PBEsol gives Sr$_{\mathrm{Si}}$ in 4H-SiC (P6$_3$mc) (4H, Si(k) site, q = -2) (remark: from a small supercell, whose images affect the defect strongly) a distance between Sr and its 3 nearest C neighbours of 2.29 Å, a longitudinal force constant Φ$_L$(Sr–C) for the 3 C atoms nearest to Sr of 10.7 eV/Å², a 4th shortest Sr–C interatomic distance of 2.33 Å and a spring constant along the line from strontium to the 4th closest carbon atom of 9.5 eV/Å².